Cd6ZnTe7 (space group R3m)
functional: DFT-HSE06
lowest zone-center optical phonon frequency (negative if imaginary): 17.60 cm-1

tetragonal AlInN2 (space group P-4m2)
functional: SCAN+rVV10
computed bandgap: 1.53 eV
lab value: Al0.5In0.5N (alloy, wurtzite, P63mc): optical gap 2.56 eV (film, sputtered on sapphire, degenerate n-type 10^20-10^21 cm-3, Burstein-Moss shifted)

orthorhombic Hf2TaAlC4 (space group Pmmm)
functional: PET-OMAD-S (machine-learned potential)
VRH shear modulus G: 164.7 GPa
Young's modulus (Voigt–Reuss–Hill average): 402.1 GPa
VRH Poisson's ratio: 0.221
longitudinal sound speed in the polycrystalline material: 6.421 km/s
transverse acoustic velocity v_T in polycrystalline form: 3.843 km/s
elastic Debye temperature θ_D: 562.3 K

trigonal Sc2Ge (space group P-3m1)
functional: r2SCAN+D3(BJ)
DOS within ~0.2 eV of E_F: 0.994 states/eV per atom
mean Fermi speed: 2.075 10⁵ m/s

tetragonal Zr4NiCo (space group I422)
functional: DFT-PBEsol
lowest zone-center optical phonon frequency (negative if imaginary): 106.1 cm-1

Ga4C3 (space group R-3m), +1.6% biaxial strain in the (0001) plane, other dimensions held
functional: PET-OMat-S (machine-learned potential)
lowest zone-center optical phonon frequency (negative if imaginary): 85.55 cm-1

rhombohedral SrFeF6 (space group R-3)
functional: AM05
remark: doubtful: the average over energy may be far from the value at the Fermi level itself, and can even change the other way
DOS within ~0.2 eV of E_F: 0.978 states/eV per atom

hexagonal ZrS2 (space group P63mc), -3% biaxial strain parallel to (0001)
functional: rev-vdW-DF2
computed minimum direct band gap: 1.511 eV

rhombohedral In6NP4As (space group R3), +1% biaxial strain parallel to (0001)
functional: DFT-PBEsol
E_strain: 2.104 meV/atom
mean in-plane stress σ_∥ (positive = tensile): 1.401 GPa

La3Ni2Au2 (space group C2/m)
functional: DFT-PBEsol
atomic volume: 23.0 Å3/atom

ZnInGaHfN4 (space group Pm)
functional: DFT-r2SCAN
electron effective mass: 0.20 mₑ

rhombohedral Pb3Sn2SeTe4 (space group R-3m)
functional: DFT-PBEsol
lowest zone-center optical phonon frequency (negative if imaginary): 33.08 cm-1

HgZn2CdSSe3 (space group Cm), +1.5% biaxial strain in the (001) plane, other dimensions held
functional: r2SCANh
computed minimum direct band gap: 1.257 eV

hcp Co (space group P63/mmc), +1% strain applied along the [1-100] axis
functional: DFT-HSE06
remark: doubtful: the cell isn't fully relaxed; without LO-TO splitting
ω_max(Γ): 268 cm-1

rhombohedral CuCrSe2 (space group R3m), at a pressure of 15 GPa
functional: v2-sregTM
computed bandgap: 0.00 eV

orthorhombic Ca2Rh3 (space group Immm)
functional: BEEF-vdW
total magnetic moment per atom: 0.22 μB per atom

tetragonal SSe2 (space group P41212)
functional: DFT-r2SCAN
density: 3.941 g/cc
mean distance to the closest neighbouring atom: 2.491 Å
unit cell dimension a: 6.696 Å
unit-cell edge length c: 7.143 Å
⟨d_NN⟩ (S site, 4-fold coordination): 2.512 Å

Fr3LaF6 (space group I4/m)
functional: DFT-PBEsol
ΔH_f: -3.21 eV per atom

LaPdIn3 (space group I4mm)
functional: DFT-r2SCAN
density: 7.856 g/cc
mean distance to the closest neighbouring atom: 2.792 Å
unit cell dimension a: 4.633 Å
unit-cell edge length c: 11.61 Å
⟨d_NN⟩ (Pd site, 5-fold coordination): 2.653 Å

monoclinic Ca2ZrSnN4 (space group P2/m), at a pressure of 6 GPa
functional: DFT-HSE06
computed bandgap: 2.19 eV

rhombohedral YAlCO (space group R-3m)
functional: DFT-PBEsol
directional harmonic mean hole mass ⟨1/m_h*⟩⁻¹: 0.403 mₑ
VRH shear modulus G: 108.2 GPa
Young's modulus (Voigt–Reuss–Hill average): 265.6 GPa
second-order elastic constant C11: 311.1 GPa
second-order elastic constant C12: 77.02 GPa

tetragonal SrCa3S4 (space group P4/mmm)
functional: r2SCANh
computed minimum direct band gap: 3.438 eV

HgCd3STe3 (space group Amm2)
functional: DFT-HSE06
ΔH_f: -0.51 eV per atom

SiC (space group P-6m2), -3% uniaxial strain along [0001], other dimensions held
functional: GFN1-xTB (tight binding)
E_strain: 0.916 meV/atom
applied uniaxial stress (σ > 0 for tension): -0.644 GPa